Rb2SrSnPbSe4 (Cm)
functional: HISS
remark: doubtful: it includes the strain energy of another functional's geometry
energy relative to the composition-weighted average of Rb₂SrSn₂Se₄ and Rb₂SrPb₂Se₄ in their C2/m forms: -0.396 meV per atom